Computed values

Task: estimate the derived from the RPA on the spins' coupling (on r2SCAN+U's orbitals) result for CaO8P2V2 (C2/c, monoclinic).
Answer: lead of the best antiparallel order over parallel spins by the RPA 25 meV per magnetic atom

Q: What does derived from the RPA on the spins' coupling (on r2SCAN+U's orbitals) give for FeInF6 (R-3) (remark: too small to rank the orders)?
A: The lead of the best antiparallel order over parallel spins by the RPA is 2 meV per magnetic atom.

Q: What does derived from the RPA on the spins' coupling (on r2SCAN+U's orbitals) give for tetragonal MoNiO6Sr2?
A: The lead of the best antiparallel order over parallel spins by the RPA is 14 meV per magnetic atom.

Task: estimate the derived from the RPA on the spins' coupling (on r2SCAN+U's orbitals) result for Cl2CrF (Immm, orthorhombic).
Answer: lead of the best antiparallel order over parallel spins by the RPA 20 meV per magnetic atom

Task: estimate the derived from the RPA on the spins' coupling (on r2SCAN+U's orbitals) result for BaCoTeO6 (P312) (remark: too small to rank the orders).
Answer: lead of the best antiparallel order over parallel spins by the RPA -1.9 meV per magnetic atom

Task: estimate the derived from the RPA on the spins' coupling (on r2SCAN+U's orbitals) result for Ge2NaO6V (C2/c, monoclinic) (remark: too small to rank the orders).
Answer: lead of the best antiparallel order over parallel spins by the RPA 4.9 meV per magnetic atom

Task: estimate the derived from the RPA on the spins' coupling (on r2SCAN+U's orbitals) result for CaCo4(TeO3)4Cl2 (C2/c) (remark: too small to rank the orders).
Answer: lead of the best antiparallel order over parallel spins by the RPA 3.5 meV per magnetic atom

Task: estimate the derived from the RPA on the spins' coupling (on r2SCAN+U's orbitals) result for Mn3(AsO4)2 (P21/c).
Answer: lead of the best antiparallel order over parallel spins by the RPA 8 meV per magnetic atom